Calculated properties

Calculations on the (010) PbSi₂Ge₃ surface (No. 44) (18.3 Å thick film) with GGA-PBEsol yield a work function φ of 4.68 eV. Calculations on a sheet of monoclinic As2Se3 (P21/c) (3 layers) with r2SCAN+rVV10 yield a theoretical Eg of 1.74 eV. In the lab, bulk As2Se3 (monoclinic, P21/c) shows an optical gap of 2.0 eV (single crystal, 10 K, direct-transition fit to absorption edge).